Calculated properties

At the r²SCAN level, Ba23Sr6CuO30 [P1, No. 1] (remark: the magnetic order is undecided) shows a maximum magnetic moment on an individual atom of 0.56 μ_B, a spontaneous magnetization of 0.01 T and a min(E_non-FM) − E_FM of 0.0 meV per magnetic atom.
According to r²SCAN, the (001) facet of Ta2O5 [C2/c, No. 15] has a surface energy of 0.90 J/m2.
At the r2SCAN+rVV10 level, the (001) facet of RaNbO3 [Amm2, No. 38] shows a surface energy of 0.49 J/m2.
According to r2SCAN+rVV10, the (11-1) facet of Nb3Si5As [C2, No. 5] has a surface energy of 2.05 J/m2.
At the r²SCAN level, NaMgZnBeScSe5 [R3m, No. 160] shows a volume of 22.5 Å3/atom.
According to r²SCAN, Ru7Nb3O20 [Cmm2] has a shear modulus G of 93 GPa and a modulus of elasticity of 245 GPa.
According to r²SCAN, the (11-20) surface of Mn2Ni3Si [P63/mmc] has a surface energy of 2.26 J/m2.
According to r2SCAN+rVV10, MoIn32Sn15Te16 [P-4, No. 81] has a maximum magnetic moment on an individual atom of 2.18 μ_B, a spontaneous magnetization of 0.00 T and a min(E_non-FM) − E_FM of -8 meV per magnetic atom.